DFT results

| Formula | Space group | System | Theory | Remark | Result |
|---|---|---|---|---|---|
| SmPdSn(001) surface | Pnma, no. 62 | PdSn-terminated, with Sm beneath | r2SCAN meta-GGA | - | directionally averaged tensile surface stress 1.4 N/m |
| Ti<sub>3</sub>GeC<sub>2</sub> MAX phase | - | - | r2SCAN meta-GGA | - | Ti–C nearest-neighbor distance 2.09 Å; Ti–Ge nearest-neighbor distance 2.75 Å |
| Sr<sub>2</sub>ZnMoO<sub>6</sub>(112) surface | I4/m, no. 87 | terminated by 2 O, with O beneath, from the bulk band edges | r2SCAN meta-GGA | - | ionization energy 6.5 eV |
| inverse spinel MgGa2O4 | Imma | interstitial Ga | HSE06 hybrid DFT | - | E(+3/+1) - E<sub>VBM</sub> 3.61 eV; E<sub>CBM</sub> - E(+3/+1) 0.94 eV |
| ZnBeSi<sub>2</sub>N<sub>4</sub> | I-4, no. 82 | vacancy on the Zn sublattice, in the growth that favours it most | r2SCAN with HSE06 band edges | - | formation energy ΔE<sub>f</sub> with the Fermi level at the center of the bandgap 3.91 eV |
| Cd<sub>4</sub>BeS<sub>5</sub> | I-4, no. 82 | vacancy on the S sublattice, site 2c at 0 0.5 0.25 | r2SCAN with HSE06 band edges | - | E(+2/0) - E<sub>VBM</sub> 1.25 eV; E<sub>CBM</sub> - E(+2/0) 1.35 eV |
| Ba<sub>2</sub>MnS<sub>3</sub>(100) surface | Pnma, no. 62 | Ba-terminated, with S (out of MnS), Ba, S, Mn (out of MnS) and S beneath | r2SCAN+rVV10 | - | depth of empty surface states below the conduction band minimum 0.47 eV; directionally averaged tensile surface stress 0.0 N/m |
| Pb2(SO4)F2 | C2/c | Dy on Pb's site, in the growth that favours it most | r2SCAN with HSE06 band edges | - | defect formation energy at the valence band maximum (q = +1) -1.67 eV; defect formation energy at the valence band maximum (q = 0) 2.57 eV; defect formation energy at the valence band maximum (q = -1) 6.40 eV |
| Ag2Ti2P2S11 | Pnma | - | r2SCAN+rVV10 | - | energy per unit area required to peel a layer from the bulk 23.6 meV/Å²; per-atom exfoliation energy 40 meV/atom; monolayer ionization energy 5.74 eV; monolayer electron affinity 4.86 eV |
| K<sub>8</sub>At<sub>5</sub>Br<sub>3</sub> | R-3m, no. 166 | O on the Br site | r2SCAN+rVV10 with HSE06 band edges | - | ZPL (e⁻ capture at q = 0) 2.29 eV; reorganization energy for electron capture by the q = 0 defect 1.83 eV |
| ScOCl | Pmmn, no. 59 | F on the O site | r2SCAN+rVV10 with HSE06 band edges | further charges may be stable | number of unpaired electrons in the +1 charge state 0.00; number of unpaired electrons in the 0 charge state 1; number of unpaired electrons in the -1 charge state 0.00 |
| Y<sub>2</sub>Si<sub>2</sub>O<sub>7</sub> | P2<sub>1</sub>/m, no. 11 | H interstitial defect | r2SCAN with HSE06 band edges | - | E(+1/−1) - E<sub>VBM</sub> 4.12 eV; E<sub>CBM</sub> - E(+1/−1) 2.95 eV |